* monoclinic HfO2 (P21/c), Al on Hf's site next to Y on Hf's site, charge -1, spin 1/2, about C1 symmetry, nucleus: Hf with 7 O at 2.02 to 2.31 Å, 2.14 Å from the atom with the most spin: DFT-HSE06 (remark: this charge is never the stable one; the isotropic part lacks core polarization) isotropic ¹⁷⁷Hf hyperfine coupling a -23.7 MHz, axial ¹⁷⁷Hf hyperfine coupling b (A∥ = a + 2b) 0.88 MHz